Simulation summary

rhombohedral ordered BeS0.2Te0.8 (space group R3m) by DFT (r2SCAN) => hole mass (harmonic mean over directions) 0.325 m_e
tetragonal cesium magnesium arsenide (CsMg4As3) (space group P4/mmm) by vdW-DF3-opt1 => hole mass (harmonic mean over directions) 0.474 m_e
triclinic InB4PSb2As2 (space group P1) by EV93 => hole mass (harmonic mean over directions) 0.244 m_e
trigonal LiScSTe (space group P3m1) by DFT (r2SCAN) => hole mass (harmonic mean over directions) 0.338 m_e
Al2GeO5 (space group Cmcm) by HLE17 (remark: doubtful) => hole mass (harmonic mean over directions) 2.357 m_e
RbKS5 (space group Cm) by DFT (r2SCAN) (remark: doubtful) => hole mass (harmonic mean over directions) 2.685 m_e
trigonal magnesium zinc selenide (MgZn5Se6) (space group P3m1) by N12 => hole mass (harmonic mean over directions) 0.334 m_e
monoclinic InGa2TeSSe (space group Cm) by DFT-LDA => hole mass (harmonic mean over directions) 0.742 m_e
rhombohedral rubidium cadmium phosphide (Rb4CdP2) (space group R-3m) by DFT (r2SCAN) => hole mass (harmonic mean over directions) 2.165 m_e
monoclinic Rb2PdCdHgCl8 (space group Cm) by DFT (PBEsol) (remark: doubtful) => hole mass (harmonic mean over directions) 2.978 m_e
monoclinic ordered PtGeTe0.5S0.5 (space group P21) by r²SCAN+SOC => hole mass (harmonic mean over directions) 0.231 m_e, energy of mixing from PtGeTe and PtGeS in the P213 structure 66.07 meV/atom
tetragonal Al2Te4Se (space group I4/m) by DFT (PBEsol) => hole mass (harmonic mean over directions) 0.343 m_e, shear modulus (Hill average) 20.26 GPa, Young's modulus (Hill average) 47.52 GPa, elastic constant C11 52.94 GPa, elastic constant C12 -0.76 GPa, elastic constant C13 11.37 GPa
CdZn3S2Se2 (space group Amm2) by DFT (r2SCAN) => hole mass (harmonic mean over directions) 0.370 m_e
rhombohedral sodium silver fluoride (NaAgF2) (space group R-3m) by DFT (PBEsol) (remark: doubtful) => hole mass (harmonic mean over directions) 1.360 m_e
As2OSe2 (space group C2/m) by r²SCAN+D3(BJ) => hole mass (harmonic mean over directions) 0.535 m_e, highest zone-centre vibration of the computed cell 668.4 cm⁻¹
rhombohedral palladium mercury fluoride (PdHgF6) (space group R-3) by LDA+U (remark: doubtful) => hole mass (harmonic mean over directions) 2.586 m_e